First-principles data

* β-Ga$_2$O$_3$, F–vacancy complex (F$_{\mathrm{O}}$–V$_{\mathrm{Ga}}$), charge +1, spin 3/2, on the Ga site with 4 O at a mean 1.84 Å and the O site with 3 Ga at a mean 1.91 Å, about Cs symmetry, nucleus: O with 2 Ga at 1.87 to 1.99 Å, with the most spin, mean of 2 alike: HSE06 (remark: the ground state is unsure) net p spin on the atom (in its PAW sphere) 0.716 electrons
* Pd_3/h-BN monolayer, unreacted with the surface: r2SCAN+rVV10 (remark: this method missed its lab check) energy of the heaped or upright form less the flat-lying form -0.28 eV
* a-SiO$_2$ with an OH site density of 4.1 sites/nm², HfCl4 adsorbed on a full inhibitor layer of trimethoxy(phenyl)silane (bound by SiPh(OMe)3 + H* → SiC8H11O2* + CH4O; 2.1 per nm²), 1.45 nm² cell, gas at 10 Pa: transition-state theory on HSE06-D3(BJ)//r2SCAN+rVV10 (remark: not checked against measurements; one patch of a glass that a learned potential made; the slab has a lower form; with estimated vibrations) log10 of the equilibrium fractional coverage by the intact molecule, ignoring reactions (250 °C) -1.1
* TaP in I4$_1$md, #109, freestanding (112) thin film (t = 1.09 nm), 10 atomic layers, unlike faces with the top one Ta-terminated, 300 K, current along [1-10]: RPBE on rescaled r2SCAN geometries (remark: not checked against measurements; functionals differ widely on its moments) ballistic conductance per width 3.42 G₀/nm, ballistic conductance per cross-sectional area 0.242 ×10¹⁵ S/m², ratio to the bulk's ballistic conductance per area 4.53, ratio to the bulk's conductivity (at the same constant relaxation time) 1.75, share of the ballistic conductance in the majority spin channel 48 %
* Au in Fm-3m, Mn on Au's site at the intrinsic stacking fault on (111): RPBE on r2SCAN geometries (remark: not checked against measurements) segregation energy (on the site nearest the fault plane, negative if bound) 0.016 eV, segregation energy (on the lowest site near the fault, negative if bound) 0.000 eV
* ScF$_3$(100), fivefold site, reaction Sc* + F* + Zn(C2H5)2(g) → Sc(C2H5)* + ZnF(C2H5)(g) at a top Sc atom (originally bonded to 5 F), 1.62 nm² cell: ωB97M-V//r2SCAN+rVV10 (remark: not checked against measurements) reaction energy of the ligand's uptake 1.65 eV
* Nb$_2$Se$_3$ in P2$_1$/m, #11, r2SCAN structure, axes b < a < c: r2SCAN with spin–orbit coupling + Boltzmann transport with a constant mean free path (remark: not checked against measurements) transverse orbital magnetoresistance Δρ/ρ (averaged over three axes, with field times mean free path at 100 T nm) 3.1 %, transverse orbital magnetoresistance Δρ/ρ (averaged over three axes, with field times mean free path at 1000 T nm) 80 %, longitudinal orbital magnetoresistance Δρ/ρ (averaged over three axes, with field times mean free path at 100 T nm) 1.5 %, longitudinal orbital magnetoresistance Δρ/ρ (averaged over three axes, with field times mean free path at 1000 T nm) 30 %
* low-density amorphous InGaZnO$_4$ (5.24 g/cm³), Zn atom (bonded to 4 O; 2.44 Å from the defect) at interstitial H (charge -1; as H on metal; nearest metals Ga at 1.6 Å, Zn at 2.4 Å, Zn at 2.4 Å, Zn at 2.8 Å and In at 3.0 Å): r²SCAN (remark: not checked against measurements; a learned potential made the glass; usually not the lowest form at this charge; without the cell's charged background, about 0.2 eV higher per unit of positive charge; with the core hole its sign may differ) initial-state Zn 1s binding-energy shift (relative to its element's mean in the defect-free film) -0.21 eV, initial-state Zn 1s binding-energy shift (relative to the same atom without the defect) -0.07 eV
* atomic F adsorbed on fluorinated rutile GeO2(110), with 5.6 terminal F and 5.6 bridging F per nm², coverage 0.93 per nm²: HSE06-D3//r2SCAN+rVV10 (remark: not checked against measurements; depends on the slab's thickness) adsorption energy (negative if bound) -0.06 eV, adsorption energy (against half a free F2 molecule) 0.71 eV
* the gas-phase dissociative electron attachment e⁻ + Et2S → CH3CH2SCH2 + CH3⁻, parent molecule: diethyl sulfide: CCSD(T)//ωB97X-D3(BJ) (remark: not checked against measurements) thermochemical threshold energy at 0 K 3.39 eV
* loss of OH from gas-phase TiO(OH)⁺ to form TiO⁺: ωB97M-V//ωB97X-D3(BJ) (remark: not checked against measurements) dissociation energy at 0 K 4.23 eV
* C54 TiSi2(001) roughened by 0.25 monolayer of its own atoms on random lattice sites, mean of 2 samples, 157 Å² surface cell, with a the shortest axis and c the longest: PBEsol + Boltzmann transport (remark: the same calculation in r2SCAN missed its lab check on pure metals; the bare face reconstructs in this cell; a lower electronic state was found but not used) diffuseness 1 - p of electron scattering (share of drift momentum lost, 0 if specular) 0.731, added resistivity times thickness per surface of a thick film (averaged over current directions) 12.06 μΩ cm nm, added resistivity times thickness per surface of a thick film (current along [100]) 13.22 μΩ cm nm, added resistivity times thickness per surface of a thick film (current along [010]) 10.90 μΩ cm nm
* gas-phase dissociation SiMe(SH)⁻ → SiMe + SH⁻: ωB97M-V//ωB97X-D3(BJ) (remark: not checked against measurements) dissociation energy at 0 K 2.04 eV
* Ir(CH$_3$CH(CH$_2$)CH$_3$)(CO)$_3$ adsorbed on the Al/Ir-terminated IrAl(110) surface: optB88-vdW//rev-vdW-DF2 (remark: the same calculation in rev-vdW-DF2 missed its lab check) formation energy (against Ir(s), CH4(g), H2O(g) and H2(g)) 5.63 eV
* the gas-phase dissociative electron attachment e⁻ + Sn(OH)(OiPr) → Sn(OiPr) + OH⁻: ωB97M-V//ωB97X-D3(BJ) (remark: not checked against measurements) thermochemical threshold energy at 0 K 2.38 eV
* monoclinic HfO2 in P21/c, Se on O's site, on the O site with 3 Hf neighbours at a mean 2.08 Å, net spin 0 μB at charge 0 and 1 μB at charge -1: HISS (remark: from an extrapolated curve; such barriers missed their lab check, and real ones can be far lower) Marcus capture barrier (electron capture at charge 0) 0.10 eV
* unsupported 4-cation-layer slab model of the rutile (P42/mnm) TiO$_2$ (110) surface, 2×1 cell, with 5 H2O taken up on each face per 38 Å² cell: r2SCAN+rVV10 (remark: not checked against measurements) mean bond length of O bound to 2 cations (at the surface) 1.86 Å, mean Bader charge of O bound to 2 cations (at the surface) -1.12 e, mean bond length of O bound to 3 cations (at the surface) 1.96 Å, mean Bader charge of O bound to 3 cations (at the surface) -1.19 e, mean bond length of OH bound to 1 cation (at the surface) 1.91 Å, mean Bader charge of OH bound to 1 cation (at the surface) -0.60 e
* an adatom of H on free-standing monolayer 1T-SnS2: HSE06 (remark: not checked against measurements) binding energy of the free neutral atom to the sheet (positive if bound) 1.34 eV
* a-In–Ga–Zn–O with cation ratio In:Ga:Zn = 5:1:3, O atom (bonded to 1 In, 1 Ga and 1 Zn; 2.99 Å from the defect) at an O vacancy (charge 0; the missing O was bonded to 2 In, 1 Ga and 1 Zn; nearest metals Ga at 1.7 Å, Zn at 1.7 Å, In at 2.5 Å, In at 3.0 Å and Ga at 3.5 Å): r²SCAN (remark: not checked against measurements; a learned potential made the glass; with the core hole its sign may differ) initial-state O 1s binding-energy shift (relative to its element's mean in the defect-free film) -0.30 eV, initial-state O 1s binding-energy shift (relative to the same atom without the defect) -0.09 eV
* Si, Bi-vacancy complex (Bi$_{\mathrm{Si}}$–V$_{\mathrm{Si}}$), net spin 1 μB at charge 0 and 2 μB at charge -1: HSE06 (remark: the spin is unsure; may be a broken-symmetry spin state) transition level above valence band (0/-1) 0.75 eV, transition level below conduction band (0/-1) 0.39 eV
* interstitial O$_2$ molecule in a-InGaZnO of composition In:Ga:Zn = 1:1:2, at a site beside a void where it rests at charge 0 as a triplet O2 molecule, with O bonded to no metal, and O bonded to Zn at 2.36 Å, Zn at 2.44 Å, Fermi level at the conduction band minimum, against O2 gas: HSE06 (remark: a learned potential made the glass; not checked against measurements, and a related check on crystals missed; without dispersion; one site in one model) formation energy (charge 0) 1.82 eV, formation energy (charge -1) 1.18 eV, formation energy (charge -2) 0.41 eV
* process OsOF$_3$(g) + e⁻ → OsOF$_2$(g) + F⁺(g) + 2e⁻: PBE0-D3(BJ)//ωB97X-D3(BJ) (remark: not checked against measurements) thermochemical threshold energy at 0 K 21.01 eV
* clean ruthenium (0001) surface, dicarbonyl(cyclopentadienyl)(ethyl)ruthenium adsorbed on a full inhibitor layer of aniline (bound by aniline → C6H6N* + ½ H2; 1.9 per nm²), 1.57 nm² cell: transition-state theory on r2SCAN+rVV10 (remark: not checked against measurements; with estimated vibrations) Arrhenius activation energy of molecular desorption (250 °C) 1.97 eV, log10 of the prefactor of molecular desorption in s⁻¹ (250 °C) 19.9, log10 of the rate constant of molecular desorption in s⁻¹ (150 °C) -3.5, log10 of the rate constant of molecular desorption in s⁻¹ (250 °C) 1.0, log10 of the rate constant of molecular desorption in s⁻¹ (350 °C) 4.0
* gaseous IrCl4⁺, singlet, cation of: iridium tetrachloride: PBE0-D3(BJ)//ωB97X-D3(BJ) electronic energy of the triplet relative to the singlet 0.41 eV
* pyrite-type RhSe2 in Pa-3, r2SCAN structure: r2SCAN with spin–orbit coupling ballistic conductance per area (across the (001) plane) 0.589 ×10¹⁵ S/m², ballistic conductance per area (across the (110) plane) 0.612 ×10¹⁵ S/m², ballistic conductance per area (across the (111) plane) 0.613 ×10¹⁵ S/m²
* the reaction TiCpCl3* + Al(CH3)2* → TiCpCl2* + Al(CH3)2Cl* on Al-terminated γ-TiAl(110): rev-vdW-DF2 (remark: this method puts whole depositions too far uphill) reaction energy (each species adsorbed separately) -1.24 eV
* CCHCHCHC adsorbed on Al-terminated Al3Ti(110): rev-vdW-DF2 shortest bond from adsorbate C to surface Ti 1.99 Å, shortest bond from adsorbate C to surface Al 2.12 Å, longest C-C bond length within the adsorbate 1.46 Å, longest C-H bond length within the adsorbate 1.10 Å
* SiMe3(NHSiMe3) adsorbed on 4H-SiC(0001), with one H on each top Si atom, coverage 0.64 per nm², intact: r2SCAN+rVV10 shortest nonbonded distance from adsorbate H to surface H 2.32 Å
* 8-layer MoSe$_2$ with AbA BcB CaC AbA BcB CaC AbA BcB stacking, sites lettered from the bottom, anions in capitals: LDA (remark: not checked against measurements) spacing between the facing atomic planes of layers 7 and 8 (from the bottom) 3.042 Å
* clean molybdenum (110) surface, tris(dimethylamino)(methyl)silane adsorbed, 1.12 nm² cell, gas at 10 Pa: transition-state theory on r2SCAN+rVV10 log10 of the equilibrium fractional coverage by the intact molecule, ignoring reactions (250 °C) -1.3
* a-In–Ga–Zn–O with cation ratio In:Ga:Zn = 4:2:3, O atom (bonded to 1 In and 2 Ga at 1.84 to 2.21 Å), defect-free, quenched sample 1: r2SCAN with semicore states (remark: such values missed their lab check; a learned potential made the glass) quadrupole coupling C_Q of ¹⁷O -4.79 MHz
* acid dissociation [Ga(C$_4$H$_4$O$_6$)(H$_2$O)$_4$]⁺(aq) ⇌ [Ga(C$_4$H$_3$O$_6$)(H$_2$O)$_3$](aq) + H$_2$O + H⁺(aq), ligand, in any protonation state: L-tartrate: ωB97M-V/SMD//B3LYP-D4 with 12 explicit outer waters (remark: this method missed its lab check; the method's mean absolute error on like measurements is 1.6 log units) pKa at 25 °C 2.3, standard Gibbs energy of reaction at 25 °C 12.9 kJ/mol